compound, symmetry, theory, remark, highest-frequency Γ mode without LO–TO splitting [cm-1]
rhombohedral Bi2S2Te, R-3m, rVV10, without LO-TO splitting, 226
rhombohedral CrZrCN, R3m, DFT (PBEsol), not the ground state; without LO-TO splitting, 635
triclinic Rh2Pd13, P-1, SevenNet-l3i5 (machine-learned potential), without LO-TO splitting, 191
AuTlS2, P4/mbm, MACE-MPA-0 (machine-learned potential), without LO-TO splitting, 305
orthorhombic V6W5Mo, Immm, DFT (PBEsol), without LO-TO splitting, 315
Hf3FeRh2, P4/mmm, r2SCAN meta-GGA, without LO-TO splitting, 197
monoclinic Ca2N2S, C2/c, PET-MAD-S 1.6 (machine-learned potential), without LO-TO splitting, 1602
trigonal Ru2CoNi3, P3m1, PET-OMat-S (machine-learned potential), without LO-TO splitting, 282
tetragonal Mg3VRh4, P4/mmm, DFT (PBEsol), without LO-TO splitting, 343
hexagonal Cr4AuGeC2, P-6m2, DFT (PBEsol), without LO-TO splitting, 707
monoclinic AuAgSn2, P21/m, r2SCAN meta-GGA, doubtful: it relaxed to a cell whose proportions differ from the given one's by over 8%; without LO-TO splitting, 134
hexagonal IrGa2, P-62m, SevenNet-l3i5 (machine-learned potential), without LO-TO splitting, 253